At the the study of adsorption in HSE06+D4 (starting from r2SCAN's structures) level, the (100) surface of Mg₂Mn₃O₈ in C2/m, #12 shows an energy change on hydrogen adsorption using the HSE06 hybrid functional with Grimme's D4 dispersion of -0.41 eV. At the r2SCAN+rVV10 level, Al₄Se₃ in Pnnm, #58 shows a theoretical density of 3.77 g/cm3, a formation energy with respect to competing phases of 255 meV/atom and an E_coh of 3.75 eV atom⁻¹. At the r2SCAN+rVV10 level, ZrSnTe in P4/nmm, #129 shows a mean atomic volume of 24.2 Å³ per atom. At the r2SCAN level, Y₄IrSi₃ in Pmm2, #25 shows a formation energy per atom of -0.90 eV atom⁻¹. At the the study of doping limits (r2SCAN, against HSE06's band edges) level, K₄BeAs₂ in R3̄m, #166 shows an n-type doping limit below the conduction band minimum of -0.79 eV and a p-type pinning level E_pin − E_VBM of 0.62 eV. At the r2SCAN+rVV10 level, a neutral Se vacancy in CsDyCdSe3 in Cmcm (Se-rich) shows a formation energy E_f of 2.81 eV. At the r2SCAN+U level, MgV₂O₅ in Pmmn, #59 shows a mean atomic volume of 11.6 Å³ per atom. At the r2SCANh level, Ba₇CaCu₁₆O₁₆ in I4̄2m, #121 shows a net spin moment of 0.00 μB per atom.